Computed values

Within rev-vdW-DF2, the transition state for diffusion of O into the TiN(100) surface (1.4 O/nm², most stable subsurface site at depth ≤ 2.15 Å ↔ most stable site at depth 2.15–4.3 Å) is found to have a maximum displacement of the host atoms of 0.63 Å and a deformation energy E_def of the host lattice of 3.04 eV.